crystal	case	functional	remark	number of electrons that the defect gives the bottom electrode's own atoms (Bader)	number of electrons that the defect gives the top electrode's own atoms (Bader)	Bader charge of the added O [e]
a shorted capacitor of polar (Pca21) Hf0.5Zr0.5O2 (111) between Ru(0001) electrodes	6 cation planes thick, ordered alloy, hcp Ru strained to fit the film, abrupt single-domain model, polarization counted from cubic fluorite, polarized from bottom to top, with one added O atom just under cation plane 3 from the bottom (by its place in the cubic fluorite), one per 45 Å², neutral cell	r²SCAN+rVV10	not checked against measurements; the defect may be spread over several sites	-0.71	-0.05	-1.32
polar Pca2_1 Hf0.5Zr0.5O2(001) slab between the (110) faces of two molybdenum electrodes shorted together	N = 8 cation planes, ordered alloy, bcc Mo strained to the film, abrupt monodomain model, polarization counted from cubic fluorite, pointing away from the bottom interface, one added O between cation planes 5 and 6 counted up from the bottom, one per 79 Å², neutral supercell	r²SCAN+rVV10	not checked against measurements; the added atom left the layer that it was put in; the defect may be spread over several sites	-0.18	-0.33	-1.30